Simulation summary

[rev-vdW-DF2] Al(acac)(CH3) adsorbed on Ru(10-15), acac: acetylacetonate (remark: some starts fell apart, so it may be short-lived): shortest interfacial Al–Ru bond, adsorbate Al to surface Ru = 2.54 Å, shortest interfacial C–Ru bond, adsorbate C to surface Ru = 2.23 Å, shortest interfacial O–Ru bond, adsorbate O to surface Ru = 2.15 Å, intramolecular Al–C bond length of the adsorbed species = 2.02 Å, longest carbon-carbon bond length in the adsorbate = 1.51 Å, intramolecular Al–O bond length of the adsorbed species = 1.85 Å
[transition-state theory on r2SCAN+rVV10] BSG dielectric containing four boron atoms per 15 silicon atoms (represented by Si₃₀B₈O₇₂), reaction B-O + NH3 → B-NH2 + H-O of one molecule with one B-O bond, at one 1.37 Å bond picked for a low product, with the attacked B bonded to 3 O, and the leaving O to 2 B at an angle of 130° to the bond (remark: not checked against measurements; the glass is a bond-switching model; no tunnelling or back reaction): log₁₀(k_0/s⁻¹) at 900 °C, with the zero-point term absorbed into the prefactor k_0 = 13.5
[rev-vdW-DF2] surface dissociation step HCO* + * → CO* + H* on Al/Rh-terminated RhAl(110) (remark: this method missed its lab check): activation energy (E_a) relative to the adsorbed reactant state = 0.66 eV
[RPBE//rev-vdW-DF2] Mo(H₂O)(NH₂)* dissociation to Mo(NH₂)* + H₂O* on β-Mo₂N(001) (Mo/N termination) (remark: this method puts whole depositions too far uphill): ΔE of reaction with adsorbates at infinite separation = 0.37 eV
[r2SCAN+rVV10//rev-vdW-DF2] solid Zr(mmp)2(OtBu)2, molecular crystal, space group P212121, 4 formula units per primitive cell, an ordered model of a disordered crystal (remark: the same calculation in rev-vdW-DF2 missed its lab check on differences between like compounds): electronic energy change on sublimation (no vibrational terms) = 135.2 kJ/mol, sublimation enthalpy at 298 K from the static energy with a −2RT correction = 130.3 kJ/mol
[transition-state theory on optB88-vdW//r2SCAN+rVV10] pristine Cu(111), reaction BuNH2 → C4H10N* + H* (by N-H scission; BuNH2 = butylamine), 0.88 nm² cell, gas at 10 Pa (remark: r2SCAN+rVV10 missed its lab check on sticking probabilities): log10 of the rate constant from the adsorbed state in s⁻¹ at 250 °C = -0.9
[r2SCAN+rVV10] a-Al₂O₃ (7.2 OH/nm²), H2 adsorbed on a full inhibitor layer of acetylacetone (enol) (bound by Hacac + OH* → C5H7O2* + H2O; 3.6 per nm²), 1.11 nm² cell (remark: one patch of a glass that a learned potential made; the slab has a lower form): adsorption-induced dipole moment per cell, positive if its positive end points away from the surface = 0.00 e Å, shift in the adsorption energy due to zero-point vibrations = 0.08 eV, harmonic adsorption entropy at 250 °C and 1 bar = -88 J/(mol K)
[RPBE] S substituting for Si at the coincidence interface of C54 TiSi2(001) with Ta-terminated WC-type TaN(0001), one solute atom per 1.38 nm², matched at 7:19 surface cells, rotated by 4.2°, TaN strained by -1.2% and -1.8%, with a the shortest axis and c the longest (remark: the same calculation in r2SCAN missed its lab check; an idealized interface, with no sites tried inside the TaN; the conductor would break within itself first): Rice-Wang change in work of separation per solute atom, solute on the TaN fracture surface (negative if embrittling) = -1.94 eV
[DFT-r2SCAN] amorphous InGaZnO4, O atom (bonded to 2 In and 1 Ga; 3.59 Å from the defect) at interstitial H (charge -1; as H on metal; nearest metals Ga at 1.8 Å, In at 1.9 Å, Ga at 2.7 Å, Zn at 3.0 Å and In at 3.1 Å) (remark: such values missed their lab check; a learned potential made the glass; usually not the lowest form at this charge): ¹⁷O quadrupolar coupling constant C_Q = 6.12 MHz, EFG asymmetry parameter η = 0.50
[HSE06 on r2SCAN geometries] amorphous In-Ga-Zn oxide (In:Ga:Zn = 1:4:1), In atom (bonded to 5 O; 2.85 Å from the defect) at interstitial H (charge -1; as H on metal; nearest metals Ga at 1.6 Å, Zn at 2.5 Å, Ga at 2.7 Å, In at 2.9 Å and In at 3.3 Å) (remark: such values missed their lab check, which had only other elements; a learned potential made the glass; usually not the lowest form at this charge): C_Q (e²qQ/h) of ¹¹⁵In = -164 MHz
[r2SCAN+rVV10] otherwise H-saturated Si(111), reaction Si2H6(g) → Si2H5* + H* (dissociative adsorption) at two neighbouring top atoms (bare Si and bare Si), 1.15 nm² cell: Si–Si distance for the bond formed in the reaction, in the product = 2.35 Å, H-Si internuclear distance across the new bond in the optimized product structure = 1.50 Å
[DFT-PBEsol] orthorhombic Au7 Rb3 in Cmmm, no. 65, r2SCAN structure, axes a < c < b: ρ₀λ product along a (constant mean free path approximation) = 61.8 ×10⁻¹⁶ Ω m², resistivity–mean free path product for transport along b, constant-λ approximation = 49.6 ×10⁻¹⁶ Ω m², ρ₀λ product along c (constant mean free path approximation) = 18.6 ×10⁻¹⁶ Ω m², ρ_0λ from the directionally averaged conductivity in the constant-mean-free-path approximation = 33.3 ×10⁻¹⁶ Ω m²
[rev-vdW-DF2] C14 HfAl2 in P63/mmc: enthalpy of formation at 298 K (harmonic approximation) = -0.435 eV atom⁻¹
[DFT-r2SCAN] Ge-site P-doped Si₃Ge (P-4m2, P/(P+Ge) = 2.08%, N_P = 2.5×10²⁰ cm⁻³), ordered alloy, periodic array of neutral dopants, at the undoped r2SCAN lattice, site symmetry -42m (remark: not checked against measurements): mean P nearest-neighbour bond length = 2.352 Å, P off-centering distance = 0.00 Å, average first-nearest-neighbor (1NN) distance at the host site prior to substitution = 2.396 Å
[ωB97M-V//r2SCAN+rVV10] NH₂-terminated α-cristobalite SiO₂(101) (4.9 NH₂/nm²), aniline adsorbed, 1.63 nm² cell (remark: not checked against measurements; the slab has a lower form; the surface is metastable, as it has a lower form): energy of molecular adsorption, with negative values meaning bound = -0.75 eV
[r2SCAN ΔSCF on HSE06 geometries] amorphous InGaZnO₄ capped with amorphous SiO₂, Zn atom (bonded to 5 O at 1.98 to 2.30 Å; 2.7 Å from the defect's centre; 0.2 Å into the amorphous InGaZnO4 from the interface) at an O vacancy with added F (charge +1; 2.1 Å into the amorphous SiO2 from the interface) in a stack (remark: atoms' shifts narrowly missed their lab check; one small model of the interface; includes a wider rearrangement of the stack; atoms move off their sites): E_B − ⟨E_B⟩ for Zn 2p (average taken inside the amorphous InGaZnO₄ without the defect) = 0.56 eV
[r2SCAN+rVV10] one Ca atom on free-standing monolayer 1H-MoS2 with one S vacancy in the upper face, where it lands from below (remark: this method missed its lab check): out-of-plane position relative to the sheet center plane = -3.26 Å
[ωB97M-V//ωB97X-D3(BJ)] the gas-phase dissociative electron attachment e⁻ + SnCl2(thf) → SnCl(thf) + Cl⁻, thf: tetrahydrofuran (remark: not checked against measurements): thermochemical onset at 0 K = 0.56 eV
[r2SCAN + transition-state theory] O-vacancy defect in a-In-Ga-Zn-O of metal composition In:Ga:Zn = 1:2:1 (atomic), 171-atom sample no. 4 (remark: a learned potential made the glass; not checked against measurements; corrected for the glass's own relaxation): log10 defect diffusivity (cm²/s), 100 °C, E_F at conduction band minimum, trapping at q = 0 = -27.1, log10 defect diffusivity (cm²/s), 200 °C, E_F at conduction band minimum, trapping at q = 0 = -21.7, log10 defect diffusivity (cm²/s), 300 °C, E_F at conduction band minimum, trapping at q = 0 = -18.2, log10 defect diffusivity (cm²/s), 400 °C, E_F at conduction band minimum, trapping at q = 0 = -15.7
[DFT-r2SCAN] amorphous In-Ga-Zn oxide (In:Ga:Zn = 1:3:2), O atom (bonded to 3 Ga; 3.77 Å from the defect) at interstitial H (charge -1; as a hydroxyl; nearest metals Ga at 2.4 Å, Zn at 2.5 Å, In at 3.1 Å, Ga at 3.4 Å and Zn at 3.7 Å) (remark: not checked against measurements; a learned potential made the glass; it may ionize in a larger cell; metals trap two of the electrons, and in HSE06 such forms are almost never as stable as charge +1; without the cell's charged background, about 0.2 eV higher per unit of positive charge; with the core hole its sign may differ): initial-state O 1s core-level binding energy shift relative to the O average in the defect-free film = 0.51 eV, initial-state contribution to the O 1s binding energy shift, referenced to the same atom with no defect present = -0.15 eV
[DFT-HSE06] monoclinic ZrO₂ (P21/c) alloyed with Ce at 9.38% of the metal sites, stress-free, one quasi-random Zr29Ce3O64 cell (remark: not checked against measurements): smallest pseudocubic lattice constant = 5.193 Å, intermediate pseudocubic lattice parameter = 5.214 Å, longest pseudocubic lattice parameter = 5.370 Å
[r2SCAN ΔSCF on r2SCAN+rVV10 geometries] bare Rh(111) surface, C atom (in C6H18N3Si; bonded to 3 H and N; C-N 1.45 Å) of reacted SiH(NMe2)3 (split into C6H18N3Si (on Rh) and H (on Rh)), coverage 1.01 per nm² (remark: not checked against measurements; other products may be lower; the hole is probably overscreened in this small cell): C 1s XPS chemical shift vs. gas-phase SiH[N(CH3)2]3 (C bonded to 3 H and N) after adding the surface's pre-adsorption work function = -0.50 eV, final-state (screening) part of the C 1s shift (relative to C bonded to 3 H and N in gaseous SiH(NMe2)3, after adding the adsorbate-free surface's work function) = -1.77 eV
[r2SCAN+rVV10] clean RuAl(110) surface, surface Ru atom (bonded to 6 Al and 4 Ru, and to 2 Cl of the adsorbate; 0.2 Å above the adsorbate-free surface's top heavy atom) beside reacted GeCl4 (split into ClGe (on Ru) and 3 × Cl (on Al and Ru)), coverage 1.00 per nm² (remark: other products may be lower): shortest Ru–Al bond length = 2.55 Å, longest Ru–Al bond length = 2.74 Å, Ru-Ru bond length (min) = 2.93 Å, max. Ru-Ru bond distance = 3.16 Å, shortest Ru–Cl bond length to the adsorbate = 2.49 Å, maximum Ru–Cl bond distance to the adsorbate = 2.50 Å
[binary-encounter-Bethe (BEB) theory on Hartree-Fock orbitals with an ωB97M-V threshold] gaseous GeH2(OH), name: dihydrido(hydroxo)germanium (remark: not checked against measurements): total electron-impact ionization cross section at 10 eV = 0.203 Å², total electron-impact ionization cross section at 12 eV = 0.459 Å², total electron-impact ionization cross section at 15 eV = 1.06 Å², total electron-impact ionization cross section at 20 eV = 2.34 Å², total electron-impact ionization cross section at 30 eV = 4.21 Å², total electron-impact ionization cross section at 50 eV = 5.61 Å²
[r2SCAN+rVV10] one V atom on free-standing monolayer 1T-HfS2 with two S vacancies, one in each face and as close as they can be, where it lands (remark: this method missed its lab check): distance from the sheet's mid-plane = 1.68 Å
[r2SCAN on HSE06 geometries] monoclinic ZrO₂, Nᵢ, charge -2, spin 1/2, about C1 symmetry, nucleus: O with 4 Zr at 2.09 to 2.87 Å, 2.42 Å from the atom with the most spin (remark: this charge is never the stable one; in a test radical the isotropic part was over 25% off the all-electron value): Fermi contact hyperfine coupling a_iso of ¹⁷O = -2.05 MHz, uniaxial hyperfine constant b of the oxygen-17 nucleus (A∥ = a + 2b) = -2.97 MHz
[r2SCAN-D4/SMD//B3LYP-D4] H₃O⁺-mediated Si–N hydrolysis in the SiN_x cluster model Si(NHSiH₃)F₂-NHSiH₃ in aqueous acid, 3 further explicit waters, etchant at 1 mol/L, associative path (remark: this method missed its lab check; the change with temperature is unreliable; ωB97M-V's Si-N barriers are far below those from measured etch rates): log₁₀(k_TST/s⁻¹) per bond (80 °C, [etchant] = 1 M) = 2.8, log₁₀(k_TST/s⁻¹) per bond (160 °C, [etchant] = 1 M) = 3.1
[DFT-r2SCAN] cubic Pt in Fm3̄m, no. 225, Mn on Pt's site at the intrinsic stacking fault on (111) (remark: this method missed its lab check): change in fault energy per 1% of sites, estimated for a dilute random solid solution = -4.3 mJ/m²
[r2SCAN+rVV10] hydrogenated amorphous silicon, with 10% H (modelled as H12Si108), reaction Si-Si + H2 → Si-H + H-Si of one molecule with one Si-Si bond, at one 2.43 Å bond picked for a low product, with the attacked Si bonded to 4 Si, and the leaving Si to 4 Si at angles of 62°, 91° and 119° to the bond, at the transition state (remark: a learned potential made the glass; the highest of 2 saddles; a higher saddle may lie on the way): net charge on the attacked Si by Bader partitioning = -0.35 e, QTAIM charge of the leaving Si atom = 0.14 e, Bader charge on the attacking H atom of the molecule = -0.22 e, QTAIM charge of the transferred H atom = 0.08 e
[B3LYP-D4/C-PCM] F⁻-assisted aqueous reaction Si(NH₂)₃-N(SiH₃)₂ + H2O (Si–N cleavage, silicon nitride cluster model), 3 further explicit waters, etchant at 1 mol/L, associative path (remark: this method missed its lab check; ωB97M-V's Si-N barriers are far below those from measured etch rates): Gibbs free energy increase at 25 °C between the two points that define the ωB97M-V barrier = 100.1 kJ/mol
[DFT-r2SCAN] orthorhombic P1 V2 in Pnma, no. 62, r2SCAN structure, axes b < a < c: ballistic conductance per unit area across the (111) plane = 0.597 ×10¹⁵ S/m²
[HSE06 on r2SCAN+rVV10 geometries] Ge-substituted Pca2₁ Hf₀.₅Zr₀.₅O₂, 3.12% of cation sites, stress-free, one quasi-random Zr16Hf15GeO64 cell, uniform polarization reversal with the polar and spacer layers swapping roles (remark: another path to the same state is lower): calculated bandgap (at the transition state) = 5.85 eV